When a slab cut parallel to the (10-10) plane of PtSn (about 7 Å thick, with In for the outermost Sn) is calculated with r2SCAN (remark: doubtful), the E_vac − EF is 3.99 eV.

When a two-dimensional (2D) nanosheet of C is calculated with PBEsol (remark: doubtful), the E_vac − EF is 4.31 eV.

We ran r2SCAN on the (001) surface of CoB (Pnma) (7.8 Å film) and found that its E_vac − EF is 5.17 eV.

We ran PBEsol on the (110) surface of RuO2 (Pa-3) (6.8 Å film) and found that its E_vac − EF is 4.90 eV. Measurements on RuO2 (P42/mnm) find a work function of 4.95 eV (uniformly oxidised above 600 C).

When HfTaC2 (10-10) (No. 166) (3.7 Å film) is calculated with PBE, the E_vac − EF is 3.23 eV.

When a sheet of Pt2S2SeTe (P3m1) (2 layers) is calculated with PBE (remark: doubtful), the E_vac − EF is 5.33 eV.

When the (10-10) surface of TiMoN2 (P-3m1) (9.8 Å film) is calculated with PBEsol, the E_vac − EF is 4.26 eV.

We ran LDA on a two-dimensional (2D) nanosheet of PtSTe (No. 186) (1 layer) (remark: doubtful) and found that its E_vac − EF is 4.35 eV.

We ran AM05 on a slab cut parallel to the (010) plane of NiSi (about 10 Å thick) and found that its E_vac − EF is 4.69 eV.

When AgFeAs (001) (No. 129) (6.1 Å film) is calculated with PBEsol (remark: doubtful), the E_vac − EF is 3.63 eV.

We ran PBEsol on the (100) face of VO2(R) (6.9 Å film) and found that its E_vac − EF is 5.66 eV. Experiment gives VO2 (P21/c) a work function of 4.81 eV.

We ran vdW-DF-cx on the (010) surface of HfTiSi2 (Pmc21) (15.3 Å film) and found that its E_vac − EF is 3.72 eV.